Computed values

crystal & space group & case & observed & theory & remark & result \\
\hline
Ni$_{3}$Mg$_{2}$Si Laves phase & - & -3% uniaxial deformation along [0001] & - & TM & - & atomic volume 12.6 Å^3/atom \\
PbCa$_{2}$Cl$_{6}$ & P-31m & under biaxial strain of +1.5% in the (0001) plane, other dimensions fixed & - & rev-vdW-DF2 & - & strain energy 1.940 meV per atom; mean in-plane stress σ$_{∥}$ (positive = tensile) 0.829 GPa \\
In$_{2}$Zn$_{3}$Se$_{6}$ & R3 & +0.75% uniaxial deformation along [11-20] & - & GGA-PBEsol & - & atomic volume 25.1 Å^3/atom \\
Fe$_{2}$NbZr$_{3}$ & P4/mmm & at the lattice parameters of Ti$_{3}$NbFe$_{2}$ & - & LDA & - & calculated VBM–CBM gap 0.00 eV \\
Zn$_{4}$Mg$_{3}$CdSe$_{8}$ & P3m1 & - & - & PET-OMAD-S (machine-learned potential) & without LO-TO splitting & top zone-centre optical mode 321 cm-1 \\
Ag$_{2}$SrTe$_{2}$ & I4/mmm & - & - & GGA-PBEsol & - & longitudinal acoustic velocity (polycrystalline average) 3.178 km s⁻¹; polycrystalline transverse sound velocity 1.494 km s⁻¹; Debye temperature from elastic constants 168.0 K \\
PbHgMg$_{4}$Se$_{4}$Te$_{2}$ & Cm & - & - & CHGNet 0.3.0 (machine-learned potential) & - & atomic volume 31.2 Å^3/atom \\
GaB$_{4}$N$_{3}$P$_{2}$ & R3m & - & - & r²SCAN & - & formation enthalpy -0.41 eV per atom \\
SnS$_{2}$ & R-3m & - & SnS2 (P-3m1): bulk modulus 27.9 GPa & LDA & - & bulk modulus B$_{0}$ 40 GPa \\
Mn$_{2}$YP$_{2}$ & I4/mmm & - & - & r²SCAN & doubtful: it relaxed to a cell whose proportions differ from the given one's by over 8% & D(E) averaged from about 0.2 eV below to about 0.2 eV above E$_{F}$ 0.528 states/eV per atom; near-E$_{F}$ spin polarization 38.77 %; max. atomic spin moment m$_{s}$ 2.477 Bohr magnetons \\
A15 AlNb$_{3}$ & Pm-3n & - & - & GGA-PBEsol & - & atomic volume 17.0 Å^3/atom \\
Ti2WRuN4 & P-6m2 & - & - & HSE & - & D(E) averaged from about 0.2 eV below to about 0.2 eV above E$_{F}$ 0.367 states/eV per atom \\